Crystal	Case	Theory	Remark	Result
sulfur at the (110) twist boundary (Σ3) of bcc molybdenum	substituting for Mo, 2.37 solute atoms per nm²	LAK + Landauer transport	the same calculation in r2SCAN missed its lab check on pure metals' clean boundaries; the solute changed the boundary's structure; may not be converged	increase in resistance-area product over the clean boundary 0.166 fΩ m²; Sharvin-corrected specific resistance 0.957 fΩ m²; average reflection probability R 51.6 %; Landauer conductance per unit area 0.5386 ×10¹⁵ S/m²
Ru_Al at the Σ5(310)[001] STGB in RuAl (CsCl structure)	3.55 solute atoms per nm²	PBEsol + Landauer transport	the same calculation in r2SCAN missed its lab check on pure metals' clean boundaries; may not be converged	increase in resistance-area product over the clean boundary 0.14 fΩ m²; Sharvin-corrected specific resistance 2.38 fΩ m²; average reflection probability R 75.8 %; Landauer conductance per unit area 0.3178 ×10¹⁵ S/m²
interstitial F at the Σ7 (321)[-111] symmetric tilt grain boundary in CsCl-type NiAl	1.09 solute atoms per nm²	LAK + Landauer transport	the same calculation in r2SCAN missed its lab check on pure metals' clean boundaries; may not be converged	increase in resistance-area product over the clean boundary 0.106 fΩ m²; Sharvin-corrected specific resistance 0.897 fΩ m²; average reflection probability R 48.3 %; Landauer conductance per unit area 0.5389 ×10¹⁵ S/m²
H at the asymmetric 52.2° grain boundary (3 -4 0)/(2 -11 10) (Σ75) in fcc Rh	lowest arrangement found, 3.69 solute atoms per nm²	PBEsol + Landauer transport	the same calculation in r2SCAN missed its lab check on pure metals' clean boundaries	increase in resistance-area product over the clean boundary 0.014 fΩ m²; Sharvin-corrected specific resistance 0.437 fΩ m²; 1 − T̄ for electrons incident from the (3 -4 0) grain (T̄ = mean transmission probability) 50.6 %; 1 − T̄ for electrons incident from the (2 -11 10) grain (T̄ = mean transmission probability) 50.0 %; Landauer conductance per unit area 1.151 ×10¹⁵ S/m²
S at the Σ7 (111) twist grain boundary in fcc Cu	substituting for Cu, 0.86 solute atoms per nm²	LAK + Landauer transport	the same calculation in r2SCAN missed its lab check on pure metals' clean boundaries; the solute changed the boundary's structure; may not be converged	increase in resistance-area product over the clean boundary 0.069 fΩ m²; Sharvin-corrected specific resistance 0.173 fΩ m²; average reflection probability R 16.2 %; Landauer conductance per unit area 0.9350 ×10¹⁵ S/m²
Ti at the (11-23)[1-100] symmetric tilt grain boundary in hcp Ru	substituting for Ru, 1.21 solute atoms per nm²	LAK + Landauer transport	the same calculation in r2SCAN missed its lab check on pure metals' clean boundaries; may not be converged	increase in resistance-area product over the clean boundary 0.002 fΩ m²; Sharvin-corrected specific resistance 0.659 fΩ m²; average reflection probability R 53.5 %; Landauer conductance per unit area 0.8126 ×10¹⁵ S/m²
Sc_Al substitution at the Σ5 (210)[001] STGB in Cu3Au-type Al$_3$Sc	2.68 solute atoms per nm²	r²SCAN + Landauer transport	this method missed its lab check on pure metals' clean boundaries; may not be converged	increase in resistance-area product over the clean boundary 0.53 fΩ m²; Sharvin-corrected specific resistance 2.06 fΩ m²; average reflection probability R 54.3 %; Landauer conductance per unit area 0.2633 ×10¹⁵ S/m²
interstitial O solute at the asymmetric 52.2° Σ75 (3 -4 0)/(2 -11 10) boundary in fcc Ir	site ranked 2 of 132 from the most stable by a learned potential, 0.9 solute atoms per nm²	LAK + Landauer transport	the same calculation in r2SCAN missed its lab check on pure metals' clean boundaries	increase in resistance-area product over the clean boundary 0.013 fΩ m²; Sharvin-corrected specific resistance 0.629 fΩ m²; 1 − T̄ for electrons incident from the (3 -4 0) grain (T̄ = mean transmission probability) 55.9 %; 1 − T̄ for electrons incident from the (2 -11 10) grain (T̄ = mean transmission probability) 55.2 %; Landauer conductance per unit area 0.8838 ×10¹⁵ S/m²